{"formula": "hexagonal CdS", "case": "S_Cd center", "xc": "DD-RSH-CAM", "remark": "further charges may be stable", "zero phonon line (electron capture at charge +1) [eV]": 1.74, "relaxation energy (electron capture at charge +1) [eV]": 0.58, "mean phonon energy (electron capture at charge +1) [meV]": 24, "classical barrier to nonradiative capture (electron capture at charge +1) [eV]": 0.59, "emission peak if radiative (electron capture at charge +1) [eV]": 1.16, "emission width at 300 K (electron capture at charge +1) [eV]": 0.42}
{"formula": "Na3BP2", "sg": "P21/c, monoclinic", "case": "C_P center, reduced coordinates (0.45, 0.06, 0.73), position 4e", "xc": "r²SCAN with HSE06 band edges", "remark": "further charges may be stable", "zero phonon line (electron capture at charge 0) [eV]": 1.47, "relaxation energy (electron capture at charge 0) [eV]": 0.51, "mean phonon energy (electron capture at charge 0) [meV]": 38, "lower bound on the Huang Rhys factor (electron capture at charge 0)": 13.6, "classical barrier to nonradiative capture (electron capture at charge 0) [eV]": 0.44, "emission peak if radiative (electron capture at charge 0) [eV]": 0.95}
{"formula": "Ag2HgSnTe3S", "sg": "Cm, monoclinic", "case": "v_Sn center", "xc": "r²SCAN+rVV10 with HSE06 band edges", "zero phonon line (hole capture at charge -2) [eV]": 0.30, "relaxation energy (hole capture at charge -2) [eV]": 0.07, "emission peak if radiative (hole capture at charge -2) [eV]": 0.23, "emission width at 300 K (hole capture at charge -2) [eV]": 0.14}
{"formula": "chalcopyrite CdSnP2", "sg": "I-42d", "case": "Sn vacancy", "xc": "r²SCAN+rVV10 with HSE06 band edges", "zero phonon line (electron capture at charge +1) [eV]": 0.90, "relaxation energy (electron capture at charge +1) [eV]": 0.15, "emission peak if radiative (electron capture at charge +1) [eV]": 0.75, "emission width at 300 K (electron capture at charge +1) [eV]": 0.22}
{"formula": "C", "sg": "Fd-3m, cubic", "case": "Fe_i center", "xc": "r²SCAN with HSE06 band edges", "zero phonon line (hole capture at charge -1) [eV]": 3.52, "relaxation energy (hole capture at charge -1) [eV]": 0.12, "mean phonon energy (hole capture at charge -1) [meV]": 108, "lower bound on the Huang Rhys factor (hole capture at charge -1)": 1.1, "classical barrier to nonradiative capture (hole capture at charge -1) [eV]": 25.22, "emission peak if radiative (hole capture at charge -1) [eV]": 3.41}
{"formula": "KDyS2", "sg": "R-3m, rhombohedral", "case": "Mg_Dy center", "xc": "r²SCAN+rVV10 with HSE06 band edges", "zero phonon line (electron capture at charge 0) [eV]": 2.62, "relaxation energy (electron capture at charge 0) [eV]": 0.82, "mean phonon energy (electron capture at charge 0) [meV]": 26, "lower bound on the Huang Rhys factor (electron capture at charge 0)": 32.0, "classical barrier to nonradiative capture (electron capture at charge 0) [eV]": 1.00, "emission peak if radiative (electron capture at charge 0) [eV]": 1.81}
{"formula": "Rb2YScTe4", "sg": "P2/m, monoclinic", "case": "v_Y center", "xc": "r²SCAN+rVV10 with HSE06 band edges", "remark": "further charges may be stable", "zero phonon line (electron capture at charge -2) [eV]": 0.74, "relaxation energy (electron capture at charge -2) [eV]": 0.33, "mean phonon energy (electron capture at charge -2) [meV]": 17, "lower bound on the Huang Rhys factor (electron capture at charge -2)": 19.8, "classical barrier to nonradiative capture (electron capture at charge -2) [eV]": 0.13, "emission peak if radiative (electron capture at charge -2) [eV]": 0.41}
{"formula": "rutile HfO2", "case": "Hf_i center", "xc": "r²SCAN with HSE06 band edges", "zero phonon line (hole capture at charge +3) [eV]": 3.81, "relaxation energy (hole capture at charge +3) [eV]": 0.97, "mean phonon energy (hole capture at charge +3) [meV]": 66, "lower bound on the Huang Rhys factor (hole capture at charge +3)": 14.7, "classical barrier to nonradiative capture (hole capture at charge +3) [eV]": 2.06, "emission peak if radiative (hole capture at charge +3) [eV]": 2.83}
{"formula": "MgCdTe2", "sg": "Cm", "case": "Cd on Te's site, site 2a at 0.81 0 0.93", "xc": "r²SCAN+rVV10 with HSE06 band edges", "remark": "further charges may be stable", "zero phonon line (electron capture at charge +1) [eV]": 1.22, "relaxation energy (electron capture at charge +1) [eV]": 0.82, "mean phonon energy (electron capture at charge +1) [meV]": 13, "lower bound on the Huang Rhys factor (electron capture at charge +1)": 65.0, "classical barrier to nonradiative capture (electron capture at charge +1) [eV]": 0.05}
{"formula": "Mg4SnSe6", "sg": "Cc", "case": "Se vacancy, site 4a at 0.12 0.27 0.29", "xc": "r²SCAN+rVV10 with HSE06 band edges", "remark": "further charges may be stable", "zero phonon line (electron capture at charge +2) [eV]": 2.00, "relaxation energy (electron capture at charge +2) [eV]": 1.34, "mean phonon energy (electron capture at charge +2) [meV]": 15, "lower bound on the Huang Rhys factor (electron capture at charge +2)": 92.3, "classical barrier to nonradiative capture (electron capture at charge +2) [eV]": 0.08, "emission peak if radiative (electron capture at charge +2) [eV]": 0.66}
{"formula": "Ca2Mg(PO4)2·2H2O", "sg": "P-1, triclinic", "case": "N_O center, 2i site at (0.07, 0.95, 0.28)", "xc": "r²SCAN with HSE06 band edges", "zero phonon line (electron capture at charge 0) [eV]": 4.42, "relaxation energy (electron capture at charge 0) [eV]": 1.57, "mean phonon energy (electron capture at charge 0) [meV]": 109, "lower bound on the Huang Rhys factor (electron capture at charge 0)": 14.5, "classical barrier to nonradiative capture (electron capture at charge 0) [eV]": 1.29, "emission peak if radiative (electron capture at charge 0) [eV]": 2.84}
{"formula": "YMgAlSe4", "sg": "Imma, orthorhombic", "case": "Mg_Y center", "xc": "r²SCAN+rVV10 with HSE06 band edges", "remark": "further charges may be stable", "zero phonon line (electron capture at charge 0) [eV]": 0.99, "relaxation energy (electron capture at charge 0) [eV]": 0.67, "mean phonon energy (electron capture at charge 0) [meV]": 24, "lower bound on the Huang Rhys factor (electron capture at charge 0)": 27.4, "classical barrier to nonradiative capture (electron capture at charge 0) [eV]": 0.04}